DFT results

RPBE + dilute-defect thermodynamics with r2SCAN vibrations predicts that V_Al in cubic Al₂Lu (Fd3̄m, cubic) (remark: the same calculation in r2SCAN missed its lab check on diffusion in compounds) has a log10 c_eq (per lattice site) at 400 °C, stoichiometric composition of -10.1, a log10 c_eq (per lattice site) at 400 °C, Al-rich by 0.2 at.% of -12.5 and a log10 c_eq (per lattice site) at 400 °C, Lu-rich by 0.2 at.% of -7.8.

r2SCAN + dilute-defect thermodynamics with r2SCAN vibrations gives Mo_Si in tetragonal Mo₅Si₃ (I4/mcm, tetragonal) (site symmetry m.2m, multiplicity 8) (remark: not checked against measurements) a log10 c_eq (per lattice site) at 400 °C, stoichiometric composition of -9.0, a log10 c_eq (per lattice site) at 400 °C, Mo-rich by 0.2 at.% of -2.7 and a log10 c_eq (per lattice site) at 400 °C, Si-rich by 0.2 at.% of -16.2.

r2SCAN + dilute-defect thermodynamics with r2SCAN vibrations gives Siᵢ in orthorhombic TiSi₂ (Fddd, orthorhombic) (Si–Si dumbbell centered on the Si lattice site, lowest-energy dumbbell identified, a = shortest and c = longest cell axis) (remark: not checked against measurements) a log10 c_eq (per lattice site) at 400 °C, stoichiometric composition of -16.1, a log10 c_eq (per lattice site) at 400 °C, Si-rich by 0.2 at.% of -10.1 and a log10 c_eq (per lattice site) at 400 °C, Ti-rich by 0.2 at.% of -20.7.

RPBE + dilute-defect thermodynamics with r2SCAN vibrations predicts that V_Ta in tetragonal Ta₂Si (I4/mcm, tetragonal) (remark: the same calculation in r2SCAN missed its lab check on diffusion in compounds) has a log10 c_eq (per lattice site) at 400 °C, stoichiometric composition of -18.1, a log10 c_eq (per lattice site) at 400 °C, Si-rich by 0.2 at.% of -13.4 and a log10 c_eq (per lattice site) at 400 °C, Ta-rich by 0.2 at.% of -24.7.